First-principles data

ZrFeGe2 (space group Cmce)
functional: DFT-r2SCAN
shear modulus: 82 GPa
Young's modulus: 204 GPa

orthorhombic AlTaBr₈ (space group #63)
functional: DFT-HSE06
calculated least direct gap: 2.98 eV